Computed values

Formula & Symmetry & System & Method & Remark & Calculated smallest valence-to-conduction band separation at the same k-point [eV] & measured \\
\hline
pyrite FeS2 & Pa-3 & - & HSE06+D3 & - & 2.57 & - \\
Ba$_2$GdInTe$_5$ & No. 36 & on the r2SCAN+rVV10 structure & B3LYP & - & 1.73 & - \\
Ba$_2$In$_2$Se$_5$ & No. 61 & - & PBEsol & - & 1.37 & - \\
Ag$_2$NbP$_2$S$_8$ & No. 62 & on the r2SCAN structure & B3LYP & - & 3.11 & - \\
cubic RuSe$_2$ & - & - & BLYP & - & 0.66 & - \\
Ca$_3$Cr$_2$O$_{12}$Si$_3$ & No. 230 & - & r²SCAN+rVV10 & - & 3.38 & - \\
B1 IK & - & - & PBE0 & - & 5.57 & band gap 6.34 eV (rock salt, mostly low-temperature values) \\
GaS$_9$SbTb$_4$ & No. 41 & - & HSEsol & 4f levels left out & 3.08 & band gap 2.44 eV (orthorhombic) \\